Calculated properties

compound	case	theory	remark	electron-impact ionization rate constant (Maxwellian EEDF, Te = 2 eV) [m³/s]	electron-impact ionization rate constant (Maxwellian EEDF, Te = 3 eV) [m³/s]	electron-impact ionization rate constant (Maxwellian EEDF, Te = 5 eV) [m³/s]	electron-impact ionization rate constant (Maxwellian EEDF, Te = 10 eV) [m³/s]
gaseous ZnMe(OEt)	name: ethoxo(methyl)zinc	binary-encounter-Bethe (BEB) theory on Hartree-Fock orbitals with an ωB97M-V threshold	not checked against measurements	3.6e-16	2.7e-15	1.7e-14	8.6e-14
gaseous Bi(OtBu)3	name: tris(tert-butoxo)bismuth	binary-encounter-Bethe (BEB) theory on Hartree-Fock orbitals with an ωB97M-V threshold	not checked against measurements	5.7e-16	5.4e-15	4.1e-14	2.4e-13
gaseous Ru(PhEt)(C4H6)	name: (butadiene)(ethylbenzene)ruthenium	binary-encounter-Bethe (BEB) theory on Hartree-Fock orbitals with an ωB97M-V threshold	not checked against measurements; Hartree-Fock's electronic state may differ from DFT's	1.8e-15	1e-14	5.3e-14	2.4e-13
gaseous LaEtCl2	name: dichloro(ethyl)lanthanum	binary-encounter-Bethe (BEB) theory on Hartree-Fock orbitals with an ωB97M-V threshold	not checked against measurements; Hartree-Fock's electronic state may differ from DFT's	5.6e-16	4.2e-15	2.6e-14	1.3e-13
gaseous SnMe(NMe2)	name: (dimethylamido)(methyl)tin	binary-encounter-Bethe (BEB) theory on Hartree-Fock orbitals with an ωB97M-V threshold	not checked against measurements	8.7e-16	5.2e-15	2.7e-14	1.2e-13
gaseous VMe	name: methylvanadium	binary-encounter-Bethe (BEB) theory on Hartree-Fock orbitals with an ωB97M-V threshold	not checked against measurements; Hartree-Fock's electronic state may differ from DFT's	1e-15	4.7e-15	1.9e-14	7.2e-14
gaseous Hf(SMe)4	name: tetrakis(methanethiolato)hafnium	binary-encounter-Bethe (BEB) theory on Hartree-Fock orbitals with an ωB97M-V threshold	not checked against measurements; Hartree-Fock's electronic state may differ from DFT's	1.2e-15	8.7e-15	5e-14	2.3e-13
gaseous CH2Br	name: bromomethyl radical	binary-encounter-Bethe (BEB) theory on Hartree-Fock orbitals with an ωB97M-V threshold	not checked against measurements	2.6e-16	1.8e-15	1.1e-14	5.2e-14